formula  space group  system  theory  Curie temperature T$_{C}$ in the mean-field approximation from the spin-disordered state [K]
Li$_{2}$Mn$_{2}$GaTe$_{5}$  P1, #1  transition: Curie  r2SCAN disordered spins  429
MnInGaAlO6  P31m  transition: Curie  r2SCAN disordered spins  532